DD-PBE0 on HSE06 geometries run on c-In2O3, Hf–vacancy complex (Hf_{In}–V_{In}), charge -1, spin 1/2, on the In site with 6 O at a mean 2.18 Å and the In site with 6 O at a mean 2.19 Å, about C1 symmetry, nucleus: In with 6 O at 2.12 to 2.22 Å, 2.16 Å from the atom with the most spin (remark: this charge is never the stable one) finished: quadrupole coupling eQVzz/h of ¹¹⁵In = -103 MHz, net spin on the atom (in its Voronoi cell) = -0.006 electrons
PBEsol on HSE06 geometries run on GaInO4Zn [P2/m, No. 10], Li–Mg complex (Li_{Zn}–Mg_{Zn}), Ga and Zn ordered in rows, charge +1, spin 1, about Cs symmetry, nucleus: In with 6 O at 2.15 to 2.26 Å, 3.1 Å from the atom with the most spin, mean of 2 alike finished: quadrupole coupling eQVzz/h of ¹¹⁵In = 197 MHz, net spin on the atom (in its Voronoi cell) = -0.001 electrons
r²SCAN on HSE06 geometries run on diamond (C), substitutional In impurity (In_{C}), charge +1, spin 1, about C3v symmetry, nucleus: In with 12 C at 1.88 to 2.59 Å, part of the defect, 1.93 Å from the atom with the most spin finished: quadrupole coupling eQVzz/h of ¹¹⁵In = -689 MHz, net spin on the atom (in its Voronoi cell) = 0.132 electrons
DD-PBE0 on HSE06 geometries run on ferroelectric orthorhombic HfO2, In atom occupying a Hf lattice site (In_{Hf}), charge 0, spin 1/2, about C1 symmetry, nucleus: In with 7 O at 2.07 to 2.47 Å, part of the defect, 2.47 Å from the atom with the most spin (remark: a lower, rearranged state exists; the electron may be partly the host's own) finished: quadrupole coupling eQVzz/h of ¹¹⁵In = -152 MHz, net spin on the atom (in its Voronoi cell) = 0.000 electrons